ScPt2Si2 [I4/mmm] was studied in DFT (PBEsol), where its density of states within about 0.2 eV of the Fermi energy equals 0.557 states/eV per atom.

LaPd2Al3 [P6/mmm] was studied in DFT-LDA, where its ΔHf equals -0.85 eV/atom.

As2Se3 [R-3m] was studied in HSE06+D3, where its theoretical smallest direct gap equals 0.906 eV. In the lab, As2Se3 (phase not stated) shows a smallest direct gap of 2.0 eV (single crystal, 300 K, optical absorption).

Mg3Nb2O8 [C2/m] was studied in SCAN (remark: doubtful), where its hole effective mass mh* harmonically averaged over directions equals 2.910 m0.